DFT results

compound & space group & method & average distance from Bi to its 4 nearest neighbors [Å] \\
\hline
In$_{12}$P$_{6}$As$_{3}$Bi$_{2}$Sb & P1, #1 & GGA-PBEsol & 2.825 \\